At the PBEsol on r²SCAN+rVV10 geometries level, a wurtzite Al0.67Sc0.33N(0001) capacitor with short-circuited Al(111) electrodes (8 cation planes thick, ordered alloy with zigzag chains of the rarer cation, fcc Al strained to fit the film, abrupt single-domain model, with 1 N added for each outermost cation at its top interface) (remark: not checked against measurements; an electrode reconstructed) shows an energy of the up-polarized state relative to the down-polarized state of 0.75 J/m². At the PBEsol on r²SCAN+rVV10 geometries level, FE BaTiO3 (tetragonal, P4mm, (001) orientation) between the Ir-terminated faces of two IrAl(001) electrodes shorted together (16 cation planes thick, ending in TiO2 below and BaO above, CsCl-type IrAl strained to fit the film, abrupt single-domain model) (remark: not checked against measurements; the electrode is strained by up to 6.2%) shows an energy of the up-polarized state relative to the down-polarized state of -0.38 J/m².